{"formula": "Cs2F10K2Mg3", "sg": "I4/mmm, #139", "case": "wavelength: 589", "xc": "HSE06 with independent particles, at 589 nm", "refractive index at 589 nm, if that lies below the direct gap, on HSE06's bands": 1.48, "birefringence at 589 nm, if that lies below the direct gap, on HSE06's bands": 0.002}